When tetragonal Mn-Ga-Al compound MnGaAl$_{2}$ (space group I4/mmm, tetragonal) is calculated with r2SCAN, the mass density is 5.07 g/cm³, the energy above the convex hull of competing phases is 23 meV/atom, the E$_{coh}$ is 3.49 eV per atom and the DOS at E$_{F}$ is 0.33 per eV per atom.

We ran r2SCAN on Tl2Ti2O7 (space group C2/m) and found that its net magnetization is 0.0 μB per atom.

We ran r2SCAN on Nb2O2(Se2O5)(SeO3)2 (space group Pc) and found that its volume is 15 Å³ per atom.

We ran r2SCAN on Sc3GaO (space group Pm-3m) and found that its phonon-limited resistivity at 300 K along the most conductive direction (r2SCAN, with any spin-orbit correction) is 32.50 micro-ohm cm.

When tetragonal copper tungsten telluride (Cu$_{2}$WTe$_{4}$) (space group I$\bar{4}$2m, tetragonal) is calculated with r2SCAN, static, by perturbation theory, the maximum static SHG coefficient for parallel polarizations is 153.78 pm/V and the powder-averaged static SHG coefficient is 112.55 pm/V.

When orthorhombic magnesium cadmium telluride (MgCd$_{2}$Te$_{3}$) (space group Imm2, orthorhombic) is calculated with r2SCAN+rVV10, the ΔE$_{f}$ is -0.7 eV per atom.

We ran r2SCAN on tetragonal barium lanthanum platinum oxide (BaLa$_{2}$PtO$_{5}$) (space group P4/mbm, tetragonal) and found that its K$_{0}$ is 125 GPa.

When triclinic AgAs$_{2}$PbS$_{5}$Tl (space group P$\bar{1}$, triclinic) is calculated with r2SCANh, the volume is 25 Å³ per atom.

We ran r2SCAN with the coupling to phonons on anti-CdI2-type Ti2O (space group P-3m1) and found that its electronic specific heat coefficient γ calculated with r2SCAN is 2.72 mJ/(mol K²).

When β-HfMo$_{2}$O$_{8}$ is calculated with r2SCAN+rVV10, the mass density is 5.92 g/cm³, the energy above the convex hull of competing phases is -3 meV/atom and the E$_{coh}$ is 6.34 eV per atom.

We ran r2SCAN+rVV10 on a (110)-oriented chalcopyrite As$_{2}$SiZn surface and found that its surface energy σ is 0.9 J/m².

We ran r2SCAN+rVV10 on beta-N$_{4}$Si$_{3}$ and found that its net magnetization is 0.0 μB per atom.